DFT results

The reaction Si-O + H2S → Si-SH + H-O of one molecule with one Si-O bond in amorphous silicon oxycarbide with 9% C and no H (modelled as Si42C10O64) (at one 1.63 Å bond picked as typical, with the attacked Si bonded to 4 O, and the leaving O to 2 Si at an angle of 134° to the bond) was studied in transition-state theory on r²SCAN+rVV10 (remark: not checked against measurements; the glass is a bond-switching model; no tunnelling or back reaction), where its log10 of the attempt frequency in s⁻¹ at 900 °C, including the zero-point energy factor equals 10.6.
Within transition-state theory on r²SCAN+rVV10, the reaction Si-O + HBr → Si-Br + H-O of one molecule with one Si-O bond in amorphous SiOCN containing 11 atomic percent hydrogen (modeled as Si₄₀O₄₀N₁₈C₁₀H₁₄) (cleavage of one 1.67 Å bond chosen for a low-lying product, between an attacked Si bonded to 3 O and 1 C and a leaving O bridging 2 Si at an angle of 153°) (remark: not checked against measurements; the glass is a bond-switching model; rough, as the saddle's unstable mode wasn't resolved; no tunnelling or back reaction) is found to have a log10 of the attempt frequency in s⁻¹ at 25 °C, including the zero-point energy factor of 11.5, an intrinsic rate constant at 400 °C with the molecule in place at the bond (log10 of the value in s⁻¹) of -0.2, a reaction rate per bond at 400 °C in equilibrium with a gas reservoir at 1 bar (log10 of the value in s⁻¹) of -3.0, a log10 of the attempt frequency in s⁻¹ at 400 °C, including the zero-point energy factor of 11.7, an intrinsic rate constant at 900 °C with the molecule in place at the bond (log10 of the value in s⁻¹) of 4.9 and a reaction rate per bond at 900 °C in equilibrium with a gas reservoir at 1 bar (log10 of the value in s⁻¹) of 0.6.
Within transition-state theory on r²SCAN+rVV10, the reaction P=O + HCl → P(Cl)-OH of one molecule with one P=O bond in PSG with a 1:8 P:Si atomic ratio (modeled as Si₃₂P₄O₇₄) (at a 1.45 Å bond chosen as representative, where the P under attack has four O neighbors at 1.45, 1.57, 1.58 and 1.58 Å and the O of the double bond is bonded to 1 P) (remark: not checked against measurements; the glass is a bond-switching model; no tunnelling or back reaction) is found to have a log10 of the attempt frequency in s⁻¹ at 900 °C, including the zero-point energy factor of 11.3.
The reaction Si-O + HBr → Si-Br + H-O of one molecule with one Si-O bond in OH-containing amorphous SiO₂ (OH/Si molar ratio 1/6, cell composition Si₃₆O₇₅H₆) (breaking one 1.64 Å bond, chosen for its low saddle-point energy, between an attacked Si with 4 O ligands and a leaving O linking 2 Si at an angle of 125°) was studied in transition-state theory on r²SCAN+rVV10 (remark: not checked against measurements; the glass is a bond-switching model; the highest of 2 saddles; rough, as the saddle's unstable mode wasn't resolved; a higher saddle may lie on the way; no tunnelling or back reaction), where its log10 of the attempt frequency in s⁻¹ at 25 °C, including the zero-point energy factor equals 9.7, its intrinsic rate constant at 400 °C with the molecule in place at the bond (log10 of the value in s⁻¹) equals 2.0, its reaction rate per bond at 400 °C in equilibrium with a gas reservoir at 1 bar (log10 of the value in s⁻¹) equals -1.1, its log10 of the attempt frequency in s⁻¹ at 400 °C, including the zero-point energy factor equals 10.4, its intrinsic rate constant at 900 °C with the molecule in place at the bond (log10 of the value in s⁻¹) equals 5.8 and its reaction rate per bond at 900 °C in equilibrium with a gas reservoir at 1 bar (log10 of the value in s⁻¹) equals 1.4.
The reaction Si-C + CH3OH → Si-OCH3 + H-C of one molecule with one Si-C bond in organosilicate glass (SiCOH) with CH2 as a quarter of its bridges (modelled as Si32C16O48H32) (at one 1.86 Å bond picked as typical, with the attacked Si bonded to 2 O and 2 C, and the leaving C to 2 H and 2 Si at angles of 108°, 110° and 118° to the bond) was studied in transition-state theory on r²SCAN+rVV10 (remark: not checked against measurements; the glass is a bond-switching model; no tunnelling or back reaction), where its log10 of the attempt frequency in s⁻¹ at 25 °C, including the zero-point energy factor equals 13.2, its intrinsic rate constant at 400 °C with the molecule in place at the bond (log10 of the value in s⁻¹) equals -5.6, its reaction rate per bond at 400 °C in equilibrium with a gas reservoir at 1 bar (log10 of the value in s⁻¹) equals -8.6, its log10 of the attempt frequency in s⁻¹ at 400 °C, including the zero-point energy factor equals 12.0, its intrinsic rate constant at 900 °C with the molecule in place at the bond (log10 of the value in s⁻¹) equals 1.6 and its reaction rate per bond at 900 °C in equilibrium with a gas reservoir at 1 bar (log10 of the value in s⁻¹) equals -2.9.
The reaction Se-Se + H2 → Se-H + H-Se of one molecule with one Se-Se bond in a-GeSe₂ (at one typical 2.35 Å bond, attacked Se bonded to 1 Se and 1 Ge, leaving Se bonded to 1 Se and 1 Ge at 94° to the bond) was studied in transition-state theory on r²SCAN+rVV10 (remark: not checked against measurements; a learned potential made the glass; other bonds change too; no tunnelling or back reaction), where its log10 of the attempt frequency in s⁻¹ at 25 °C, including the zero-point energy factor equals 11.5, its intrinsic rate constant at 400 °C with the molecule in place at the bond (log10 of the value in s⁻¹) equals -1.5, its reaction rate per bond at 400 °C in equilibrium with a gas reservoir at 1 bar (log10 of the value in s⁻¹) equals -5.0, its log10 of the attempt frequency in s⁻¹ at 400 °C, including the zero-point energy factor equals 11.3, its intrinsic rate constant at 900 °C with the molecule in place at the bond (log10 of the value in s⁻¹) equals 3.9 and its reaction rate per bond at 900 °C in equilibrium with a gas reservoir at 1 bar (log10 of the value in s⁻¹) equals 0.3.
Within transition-state theory on r²SCAN+rVV10, the reaction Si-Si + CH3OH → Si-OCH3 + H-Si of one molecule with one Si-Si bond in hydrogenated amorphous silicon carbide (a-SiC:H, 42 at.% H, Si₄₀C₄₄H₆₀ cell) (cleaving one typical 2.47 Å bond, attacked Si center with 3 C and 1 Si ligands, leaving Si with 3 C and 1 Si, angles to the bond at the leaving atom 94°, 119° and 126°) (remark: not checked against measurements; the glass is a bond-switching model; no tunnelling or back reaction) is found to have a log10 of the attempt frequency in s⁻¹ at 900 °C, including the zero-point energy factor of 13.5.
Within transition-state theory on r²SCAN+rVV10, the reaction B-O + H2S → B-SH + H-O of one molecule with one B-O bond in BPSG dielectric containing three boron and two phosphorus atoms per 14 silicon atoms (represented by Si₂₈B₆P₄O₇₅) (B–O scission at a site chosen as representative, 1.38 Å bond, target B bound to 3 O, leaving-group O shared by 1 B and 1 P with a bridging angle of 142°) (remark: not checked against measurements; the glass is a bond-switching model; no tunnelling or back reaction) is found to have a log10 of the attempt frequency in s⁻¹ at 900 °C, including the zero-point energy factor of 12.1.
Within transition-state theory on r²SCAN+rVV10, the reaction Sn-O + CH3OH → Sn-OCH3 + H-O of one molecule with one Sn-O bond in amorphous SnO2 (at one 2.09 Å bond picked for a low product, with the attacked Sn bonded to 6 O, and the leaving O to 3 Sn at angles of 106° and 124° to the bond) (remark: not checked against measurements; a learned potential made the glass; other bonds change too; includes the molecule's move from another atom, where it may react more easily; a higher saddle may lie on the way; no tunnelling or back reaction) is found to have a log10 of the attempt frequency in s⁻¹ at 25 °C, including the zero-point energy factor of 12.7, a log10 of the attempt frequency in s⁻¹ at 400 °C, including the zero-point energy factor of 13.3 and a log10 of the attempt frequency in s⁻¹ at 900 °C, including the zero-point energy factor of 13.5.
The reaction Si-N + HCl → Si-Cl + H-N of one molecule with one Si-N bond in amorphous Si4O5N2 (at one 1.73 Å bond picked as typical, with the attacked Si bonded to 2 O and 2 N, and the leaving N to 3 Si at angles of 123° and 125° to the bond) was studied in transition-state theory on r²SCAN+rVV10 (remark: not checked against measurements; a learned potential made the glass; rough, as the saddle's unstable mode wasn't resolved; the attacked bond doesn't fully break; a higher saddle may lie on the way; no tunnelling or back reaction), where its log10 of the attempt frequency in s⁻¹ at 900 °C, including the zero-point energy factor equals 12.5.
Within transition-state theory on r²SCAN+rVV10, the reaction Sn-O + H2 → Sn-H + H-O of one molecule with one Sn-O bond in a-ZnSnO₃ (one scissile bond of 1.96 Å chosen for a low-energy product, 5 O around the attacked Sn, 1 Sn and 2 Zn around the leaving O at 110° and 112° to the scissile bond) (remark: not checked against measurements; a learned potential made the glass; other bonds change too; reducing the cations instead may be far more favourable; the attacked bond doesn't fully break; no tunnelling or back reaction) is found to have a log10 of the attempt frequency in s⁻¹ at 25 °C, including the zero-point energy factor of 12.9, a log10 of the attempt frequency in s⁻¹ at 400 °C, including the zero-point energy factor of 12.8 and a log10 of the attempt frequency in s⁻¹ at 900 °C, including the zero-point energy factor of 12.8.
Within transition-state theory on r²SCAN+rVV10, the reaction Zn-O + H2 → Zn-H + H-O of one molecule with one Zn-O bond in a-InGaZnO₄ (at one 1.99 Å bond picked for a low product, with the attacked Zn bonded to 4 O, and the leaving O to 1 Ga, 1 Zn and 1 In at angles of 100° and 116° to the bond) (remark: not checked against measurements; a learned potential made the glass; other bonds change too; reducing the cations instead may be far more favourable; no tunnelling or back reaction) is found to have a log10 of the attempt frequency in s⁻¹ at 25 °C, including the zero-point energy factor of 13.3, a log10 of the attempt frequency in s⁻¹ at 400 °C, including the zero-point energy factor of 13.4 and a log10 of the attempt frequency in s⁻¹ at 900 °C, including the zero-point energy factor of 13.4.